Calculated properties

α-cristobalite SiO2(101) with 4.9 single silanols per nm², band of the torsion of OH bonded to Si (mixed with the Mo-C stretch of C bonded to Mo and O; one mode per cell) at the reacting site after the step Mo(CO)6 → Mo(CO)5* + CO, 1.6 nm² cell; PBEsol (remark: such values missed their lab check in r2SCAN+rVV10; the product may have lower forms; less sure, as it couples to atoms that were held); ω_harm 504 1/cm
AlN(101̄0) fully covered with Al–OH and N–H groups (one adsorbate per top-layer Al or N), band of the N-H stretch of weakly hydrogen-bonded NH bonded to three Al (the higher in wavenumber of 2 such; one mode per cell) at the reacting site after the step O-H* + MoO2Cl2 → O-MoO2Cl* + HCl, 0.9 nm² surface cell; r²SCAN+rVV10 (remark: not checked against measurements; the product may have lower forms); IR intensity per cell from the dynamic dipole normal to the surface 36 km/mol
fluorinated m-HfO₂(1̄11) at a coverage of 18.3 F atoms nm⁻², surface F atom (bonded to 2 Hf; 0.3 Å below the adsorbate-free surface's top heavy atom; one of 2 alike) beside intact adsorbed MgCp2, surface concentration Γ = 0.76 nm⁻²; PBEsol ΔSCF on r²SCAN+rVV10 geometries (remark: its lab check passed, but had no case like this; the surface is metastable, as it has a lower form; partly dissociated, with a bond stretched by over 18%; a bond of the surface opens); F 1s binding energy (referenced to the vacuum level of the adsorbate-free surface, calibrated to one measured line) 691.97 eV
Si₂N₂O (space group Cmc2₁), vanadium substituting for Si, charge 0, spin 1/2, about C1 symmetry, nucleus: Si with 1 O at 1.62 Å and 3 N at 1.70 to 1.73 Å, 3.01 Å from the atom with the most spin; DD-PBE0 on HSE06 geometries (remark: the isotropic part lacks core polarization); Si-29 contact hyperfine constant -9.69 MHz; A_dip(²⁹Si) (A∥ = A_iso + 2A_dip) -1.33 MHz
amorphous Ga-Zn oxide (Ga:Zn = 2:1), Zn atom (bonded to 4 O; 3.30 Å from the defect) at interstitial H (charge +1; as a hydroxyl; nearest metals Ga at 2.3 Å, Ga at 2.6 Å, Ga at 2.7 Å, Ga at 3.1 Å and Ga at 3.3 Å); HSE06 on r²SCAN geometries (remark: such values missed their lab check; a learned potential made the glass; includes a lasting rearrangement of the glass); QCC C_Q for Zn-67 -20.5 MHz
polar orthorhombic (Pca21) HfO2 with S on 1.56% of the anion sites, stress-free, Hf32O63S cell, single domain, axis 1 the long one and 3 along the polarization as counted from fluorite; HSE06 (remark: not checked against measurements); piezoelectric charge coefficient (d33) -2.1 pm/V; piezoelectric charge coefficient (d31) -3.7 pm/V; piezoelectric charge coefficient (d32) -1.6 pm/V; piezoelectric charge coefficient (d15) -3.4 pm/V; piezoelectric charge coefficient (d24) 5.9 pm/V; effective piezoelectric coefficient d33,f of a clamped film along c -3.61 pm/V
monoclinic ZrO₂ (space group P2₁/c), Sc substituting for Zr complexed with Ta substituting for Zr, most favourable atomic arrangement for each defect charge; HSE06 (remark: not checked against measurements); ΔV_rel (q = -1, EF = EV) -2.6 Å^3; defect relaxation volume in charge state -1 at EF = E_CBM -2.1 Å^3
amorphous InZnO_x (In/Zn = 2/1), O atom (neighbours Zn at 2.01 Å (which has 5 O), In at 2.10 Å (6 O), In at 2.18 Å (6 O), In at 2.23 Å (6 O)), quenched, defect-free, sample ID 4, 1 eV broadening applied, energy calibrant: measured ZnO peak; LAK with a full core hole on r²SCAN geometries (remark: such values missed their lab check; a learned potential made the glass); rising-edge energy at 0.25 Mb in the O K-edge absorption spectrum 531.78 eV; centre of gravity of the oxygen K-edge X-ray absorption spectrum over 528–548 eV 538.26 eV; O K-edge XANES peak energy (peak 1 of 2) 534.3 eV; E_peak (O K-edge XAS, 2nd of 2 peaks) 537.4 eV
Ni₃Al (space group Pm3̄m), AuCu₃-type structure, shear strain on (111) in [112̄], with all other stresses allowed to relax; PBEsol; volume strain εV under 1.4% applied shear strain 0.0 %; volume strain εV under 3.5% applied shear strain 0.0 %; volume strain εV under 7% applied shear strain 0.1 %; volume strain εV under 10.5% applied shear strain 0.1 %
vapor-phase abstraction reaction of Si(CH₃)₄ with oxygen atoms producing Si(CH₂)(CH₃)₃ and OH; ωB97M-V//ωB97X-D3(BJ); transmission coefficient κ (Eckart tunneling, highest TS, 100 °C) 3.9; transmission coefficient κ (Eckart tunneling, highest TS, 200 °C) 2.4; transmission coefficient κ (Eckart tunneling, highest TS, 300 °C) 1.9; transmission coefficient κ (Eckart tunneling, highest TS, 400 °C) 1.6
the reaction Al(C2H5)I2* → Al(C2H5)I* + I* on Al/Cu-terminated η2-CuAl(001) (axes b < c < a); harmonic transition-state theory on r²SCAN+rVV10//rev-vdW-DF2 (remark: the same calculation in rev-vdW-DF2 missed its lab check on barriers); log10 kf(200 °C) in s⁻¹ 8.7; log10 kf(300 °C) in s⁻¹ 9.4; log10 kf(400 °C) in s⁻¹ 9.8; log10 of the backward rate constant in site⁻¹ s⁻¹ at 300 °C and unit coverages 10.9; log10 of the reactive sticking coefficient at 300 °C 0.0
amorphous InGaZnO_x (In/Ga/Zn molar ratio 1/4/1), Zn atom (bonded to 5 O; 3.22 Å from the defect) at interstitial H (charge -1; as H on metal; nearest metals Ga at 1.5 Å, Ga at 2.6 Å, Ga at 2.6 Å, In at 2.9 Å and Zn at 3.2 Å); r²SCAN (remark: not checked against measurements; a learned potential made the glass; usually not the lowest form at this charge; includes a lasting rearrangement of the glass; without the cell's charged background, about 0.2 eV higher per unit of positive charge; with the core hole its sign may differ); initial-state Zn 1s core-level binding energy shift relative to the Zn average in the defect-free film -0.35 eV; Zn 1s BE shift (initial state only, same atom, defective minus pristine) -0.31 eV